{"compound": "Sc3Al2GaN6", "space_group": "C2/m", "method": "PBE", "remark": "doubtful: it includes the strain energy of another functional's geometry", "mixing energy relative to ScAlN2 and ScGaN2 in the P4/mmm structure [meV per atom]": -0.635}